Computed values

With r2SCAN+rVV10, we obtain for monoclinic Ga2O3(100) deposited on PtGeSe(010) a work of separation of 0.437 J/m², a shortest distance across of 2.80 Å and an interface dipole of 0.448 eV.
With r2SCAN+rVV10, we obtain for SrCl2(110) deposited on Sr2NI(0001) a work of separation of 0.187 J/m², a shortest distance across of 3.52 Å and an interface dipole of 0.394 eV.
Calculations on CaS(100) deposited on CdGeAs2(100) with r2SCAN+rVV10 yield a work of separation of 0.639 J/m², a shortest distance across of 2.44 Å and an interface dipole of -0.931 eV.
With r2SCAN+rVV10, we obtain for PbF4(001) deposited on CaSnF6(11-20) a work of separation of 0.487 J/m², a shortest distance across of 2.18 Å and an interface dipole of 0.249 eV.
With r2SCAN+rVV10, we obtain for Ru(0001) on an Y2SiO5(−111) substrate (remark: this method failed a lab check: a work of adhesion's change between two substrates) a work of separation of 1.30 J/m², a work of adhesion (at most twice the metal's surface energy) of 1.30 J/m² and a contact angle of 127 degrees.
With r2SCAN+rVV10, we obtain for SrGd2O4(001) deposited on tetragonal ZrO2(100) a work of separation of 2.09 J/m², a shortest distance across of 2.09 Å and an interface dipole of -0.00241 eV.
Calculations on hexagonal CdS(10-10) deposited on BaZnOS(110) with r2SCAN+rVV10 yield a work of separation of 0.931 J/m², a shortest distance across of 2.27 Å and an interface dipole of 0.708 eV.
Calculations on Cu2O(110) deposited on cubic SrZrO3(110) with r2SCAN+rVV10 yield a work of separation of 1.84 J/m², a shortest distance across of 1.80 Å and an interface dipole of 0.0179 eV.
With r2SCAN+rVV10, we obtain for Li2Se(110) deposited on CuInSe2(110) a work of separation of 0.990 J/m², a shortest distance across of 2.45 Å and an interface dipole of -0.920 eV.
With r2SCAN+rVV10, we obtain for tetragonal ZrO2(001) deposited on SrTiO3(100) a work of separation of 1.41 J/m², a shortest distance across of 1.93 Å and an interface dipole of 0.771 eV.
With r2SCAN+rVV10, we obtain for ZnO(0001)A deposited on AgCd2GaS4(110), fit 2 a work of separation of 1.32 J/m², a shortest distance across of 2.23 Å and an interface dipole of -1.25 eV.
Calculations on hexagonal GaN(11-20) deposited on orthorhombic BiVO4(010) with r2SCAN+rVV10 yield a work of separation of 1.58 J/m², a shortest distance across of 1.88 Å and an interface dipole of -0.596 eV.
Calculations on TiN(001) on MgAl2O4(001) (spinel structure) with r2SCAN+rVV10 (remark: this method failed a lab check: a work of adhesion's change between two substrates) yield a work of separation of 2.38 J/m² and a work of adhesion (at most twice the metal's surface energy) of 2.38 J/m².
Calculations on CdCl2(0001) deposited on SnS2(0001) with r2SCAN+rVV10 yield a work of separation of 0.240 J/m², a shortest distance across of 3.72 Å and an interface dipole of -0.0726 eV.
With r2SCAN+rVV10, we obtain for ZrTe2(0001) deposited on rhombohedral Al2O3(0001) (remark: this method failed a lab check: work of separation) a work of separation of 0.392 J/m².
Calculations on P4/nmm LaOF(001) on F-43m InP(100), fit 4 with r2SCAN+rVV10 yield a work of separation of 1.06 J/m², a shortest distance across of 2.20 Å and an interface dipole of -0.273 eV.
Calculations on Ti(0001) deposited on ZnSe(111)B, fit 4 with r2SCAN+rVV10 (remark: this method failed a lab check: work of separation) yield a work of separation of 3.03 J/m².
With r2SCAN+rVV10, we obtain for F-43m ZnS(110) on Ibam SiS2(110), fit 2 a work of separation of 0.163 J/m², a shortest distance across of 3.44 Å and an interface dipole of 0.153 eV.
Calculations on Sm2O2S(01-11) deposited on YScO3(001) with r2SCAN+rVV10 yield a work of separation of 1.15 J/m², a shortest distance across of 2.30 Å and an interface dipole of -0.379 eV.
Calculations on PbF2(111) deposited on PtS2(0001) with r2SCAN+rVV10 yield a work of separation of 0.279 J/m², a shortest distance across of 3.00 Å and an interface dipole of 0.176 eV.
Calculations on CaCN2(01-12) deposited on Bi2O2Se(101) with r2SCAN+rVV10 yield a work of separation of 0.460 J/m², a shortest distance across of 2.52 Å and an interface dipole of 0.00629 eV.
Calculations on Gd3Ga5O12(110) deposited on SiC(110) (F-43m) with r2SCAN+rVV10 yield a work of separation of 2.51 J/m², a shortest distance across of 1.64 Å and an interface dipole of -2.42 eV.
Calculations on Co2AlSi2(11-20) deposited on LaMg3(111) with r2SCAN+rVV10 yield a work of separation of 2.48 J/m², a shortest distance across of 2.47 Å and a contact potential of 2.01 eV.
Calculations on SrF2(110) deposited on K2S3(100), fit 2 with r2SCAN+rVV10 yield a work of separation of 0.311 J/m², a shortest distance across of 2.56 Å and an interface dipole of -1.25 eV.
With r2SCAN+rVV10, we obtain for In2Se3(10-10) deposited on tetragonal BaTiO3(110) a work of separation of 0.810 J/m², a shortest distance across of 2.10 Å and an interface dipole of 1.31 eV.
With r2SCAN+rVV10, we obtain for KBr(100) deposited on Ag3PS4(100) a work of separation of 0.314 J/m², a shortest distance across of 2.65 Å and an interface dipole of -0.940 eV.
Calculations on ZnF2(100) deposited on Y6WO12(01-12) with r2SCAN+rVV10 yield a work of separation of 1.63 J/m², a shortest distance across of 1.85 Å and an interface dipole of 1.82 eV.
With r2SCAN+rVV10, we obtain for Sc2C(01-11) deposited on PtGe(001) a work of separation of 2.99 J/m², a shortest distance across of 1.97 Å and a contact potential of -1.59 eV.
Calculations on PbZrO3(001) deposited on monoclinic Ga2O3(100) with r2SCAN+rVV10 yield a work of separation of 1.74 J/m², a shortest distance across of 1.94 Å and an interface dipole of -1.13 eV.
With r2SCAN+rVV10, we obtain for NaF(100) deposited on InNbO4(010) a work of separation of 0.597 J/m², a shortest distance across of 2.26 Å and an interface dipole of -1.82 eV.
Calculations on CaSO4(001) deposited on ZrSiO4(100) with r2SCAN+rVV10 yield a work of separation of 0.635 J/m², a shortest distance across of 2.31 Å and an interface dipole of 0.113 eV.
Calculations on Fm-3m Pd(111) on P63mc BeO(0001)A with r2SCAN+rVV10 (remark: this method failed a lab check: work of separation) yield a work of separation of 1.05 J/m².